Simulation summary

cyclo[C(CH2CH3)CH2CH2CH2CH] adsorbed on Ir(111) | r²SCAN+rVV10//rev-vdW-DF2 (remark: the same calculation in rev-vdW-DF2 missed its lab check) | adsorption energy ΔE_ads (exothermic negative) -1.83 eV | reaction energy of formation from gaseous CH₄ and gaseous H₂ 4.82 eV
the gas-phase dissociation MoCp(CO)3⁻ → MoCp(CO)2⁻ + CO | ωB97M-V//ωB97X-D3(BJ) (remark: not checked against measurements; may be wrong, to judge by measurements) | dissociation energy (T = 0 K) 2.80 eV
gas-phase reaction IrO₂H₂⁻ → Ir(O)H₂ + O⁻ | ωB97M-V//ωB97X-D3(BJ) (remark: not checked against measurements; unsure, as CCSD(T) disagrees; a ground state's spin is unsure) | dissociation energy (T = 0 K) 4.99 eV
an N dangling bond (backed by two Si) near the interface of Si3N4 on the polar faces of GaN, 3.3 Å into the amorphous Si3N4 from interface 2, the N face, (000-1), of GaN against Si3N4, total charge 0, reaction: N• + H2 → N-H + H | HSE06 hybrid DFT (remark: one path at one site in one model; the released atom ends up bonded, not free; more than one step, with one saddle converged; not checked against measurements) | activation energy of the forward reaction 0.38 eV
bare Mo(110), reaction Et2S2 → C2H5S* + C2H5S* (Et2S2 = diethyl disulfide), 1.12 nm² cell, gas at 10 Pa | transition-state theory on rev-vdW-DF2//r²SCAN+rVV10 (remark: this method missed its lab check on sticking probabilities; an upper limit; no saddle was found) | log10 of the fraction of impinging molecules that react at 250 °C 0.0
In-Ga-Zn oxide (amorphous, 2:1:2 metal atomic ratio), O atom (neighbours Ga at 1.93 Å (which has 4 O), Zn at 1.98 Å (4 O), Zn at 1.99 Å (5 O), In at 2.17 Å (6 O); 2.52 Å from the defect) at an O vacancy (charge 0; the missing O was bonded to 1 In, 1 Ga and 2 Zn; nearest metals Zn at 1.5 Å, Ga at 1.7 Å, In at 1.9 Å, Zn at 2.6 Å and Zn at 3.6 Å), broadened by 1 eV, energy scale aligned to the experimental peak of ZnO | r²SCAN with a full core hole (remark: not checked against measurements; a learned potential made the glass) | cross section at the 1st of 3 maxima in the O K-edge NEXAFS spectrum 1.08 Mb | σ_abs at O K-edge peak 2 of 3 0.75 Mb | O K-edge absorption cross section at the 3rd of 3 peaks 0.40 Mb
a shorted capacitor of polar (Pca21) Hf0.5Zr0.5O2 (001) between Nb(110) electrodes, 8 cation planes thick, ordered alloy, bcc Nb strained to fit the film, abrupt single-domain model, polarization counted from cubic fluorite, at the interface that the polarization points away from | r²SCAN+rVV10 (remark: not checked against measurements) | interlayer spacing between the last cation layer of the film and the first electrode layer 2.86 Å | rumpling of the electrode's first atomic plane 0.19 Å | net charge of the nearer electrode half by Bader partitioning, normalised to interface area 4.71 e/nm² | average Bader charge of the film's outermost O atoms -1.36 e | height of the film's outermost O atom relative to its last cation plane 1.64 Å
amorphous InGaZnO4, Zn atom (neighbours O at 1.86, 1.87 and 1.92 Å; nearest metal Zn at 3.08 Å; 2.21 Å from the defect) at an O vacancy (charge +2; the missing O was bonded to 1 In, 1 Ga and 1 Zn; nearest metals In at 2.1 Å, Zn at 2.2 Å, Ga at 2.4 Å, Zn at 2.9 Å and Zn at 3.0 Å) | HSE06 ΔSCF on r²SCAN geometries (remark: not checked against measurements; a learned potential made the glass; without the cell's charged background, about 0.2 eV higher per unit of positive charge) | ΔEB(Zn 2p) with respect to the pristine-film Zn average 0.57 eV
bare GaAs(110) surface, C atom (bonded to 3 H and N; one of 2 alike) of intact adsorbed SiMe3(NMe2), coverage 0.74 × 10¹⁴ cm⁻² | HSE06 ΔSCF on r²SCAN+rVV10 geometries (remark: not checked against measurements) | shift in carbon 1s binding energy from its value for C bonded to 3 H and one N in N,N-dimethyltrimethylsilylamine vapour -0.54 eV
amorphous In-Zn oxide (In:Zn = 1:2), Zn atom (bonded to 4 O and 1 H; to 4 O without the defect; 1.72 Å from the defect) at an O vacancy holding two H (charge 0; as two H on metals; the missing O was bonded to 2 In and 2 Zn; nearest metals Zn at 1.9 Å, In at 2.1 Å, In at 2.2 Å, Zn at 3.0 Å and Zn at 3.3 Å) | r2SCAN meta-GGA (remark: such values missed their lab check; a learned potential made the glass) | C_Q (e²qQ/h) of ⁶⁷Zn -16.1 MHz | electric field gradient asymmetry parameter 0.85
cyclo[C(C(CH₃)₂)CHCHC(CH₃)CHCH]_ad + O_ad → cyclo[C(C(CH₂)(CH₃))CHCHC(CH₃)CHCH]_ad + OH_ad on the (0001) surface of Ru | rev-vdW-DF2 | length of the breaking C-H bond in the transition state 1.49 Å | dTS(H-O), forming bond 1.25 Å | transition-state imaginary-mode wavenumber with immobile slab atoms, sign dropped 1414 cm^-1 | Bader charge on the adsorbate in the transition state (net) -1.21 e | zero-point energy contribution to the forward activation barrier -0.14 eV
Pb₂ZrTiO₆ in R3m, C dopant on an O site (CO), Wyckoff 9b, neighbors Zr ×1, Ti ×1, Pb ×1, avg. distance 2.19 Å | DD-RSH-CAM | closest carbon–oxygen distance, charge state +6 1.26 Å | C off-site displacement, q = +6 2.11 Å | closest carbon–oxygen distance, charge state +4 1.26 Å | C off-site displacement, q = +4 1.26 Å | closest carbon–titanium distance, charge state -2 1.99 Å | C off-site displacement, q = -2 0.10 Å
amorphous TiO₂ with 4.1×10¹⁴ OH/cm², reaction O-H* + HfCp2Cl2 → O-Hf(C5H5)Cl2* + CpH (with further changes of bonds; HfCp2Cl2 = dichlorobis(cyclopentadienyl)hafnium), surface cell area 1.46 nm² | rev-vdW-DF2//r²SCAN+rVV10 (remark: r2SCAN+rVV10 missed its lab check on barriers; one patch of a glass that a learned potential made) | activation energy from the adsorbed state 0.72 eV | transition-state energy referenced to the reactants at infinite separation -0.46 eV
Sc-decorated Σ11 (113)[11̄0] STGB of FCC Cu, 1.18 solute atoms/nm² | DFT (PBEsol) (remark: the same calculation in r2SCAN missed its lab check) | minimum segregation energy over all sites, relative to the most stable bulk Cu site (negative if bound) -0.36 eV
TaC/Al₀.₆₇Sc₀.₃₃N/TaC stack in short circuit ((0001)-oriented wurtzite film, C-terminated (111) electrodes), film thickness 8 cation planes, less abundant cation ordered in zigzag chains, rock-salt-structured TaC strained in-plane to match the film, atomically sharp interfaces, single-domain state | TASK on r²SCAN+rVV10 geometries (remark: not checked against measurements) | electric field across the film thickness (negative when opposing the polarisation) 2.7 MV/cm
4-formula-unit perovskite SrTiO₃ cell containing 2 Gd in place of Sr and 1 vacant Sr site, lowest-energy ordering sampled, stress-free Pm structure, pseudocubic axes labeled so that a ≤ b ≤ c | DFT-LDA (remark: not checked against measurements; omits the quantum motion that keeps real SrTiO3 non-polar; includes local shifts around the defects) | mean Ti polar displacement ⟨ua⟩ 0.037 Å | avg. Ti polar shift ∥ b 0.121 Å | polar displacement parallel to c averaged over titanium sites 0.000 Å